DFT results

compound, symmetry, system, theory, calculated band-gap energy [eV]
KCaSbI6, P312, -, HSEsol, 3.2
LaSc2NO2, No. 164, "(11-20) face, 6.4 Å film", r2SCAN, 0.0
Ti5Rh4Pt, No. 123, "(110) face, 8.2 Å film", LDA, 0.0
LiTaIrAl, F-43m, "(110) surface, 6.5 Å film", HISS, 0.0